Calculated properties

PET-OMat-S (machine-learned potential) run on AlCuCa in P-62m finished: ΔEf = -0.25 eV per atom
rMS-RPBEl run on AgAuNb in Cmme (remark: doubtful: it includes the strain energy of another functional's geometry) finished: ΔEf = -0.13 eV per atom
MACE-MPA-0 (machine-learned potential) run on InBi2AsTa4O16 in P1 finished: ΔEf = -2.41 eV per atom
MACE-MPA-0 (machine-learned potential) run on Pb4RuP4 in P1 finished: ΔEf = 0.11 eV per atom
GGA-PBEsol run on Pb4SnSi3 in Amm2 finished: ΔEf = 0.37 eV per atom
MS1 run on VMgN2 in R-3m finished: ΔEf = -1.00 eV per atom
r²SCAN run on AlIn2ScN4 in R-3m finished: ΔEf = -0.78 eV per atom
r²SCAN run on Zn2Ag2Ca3P4 in P-3m1 finished: ΔEf = -0.82 eV per atom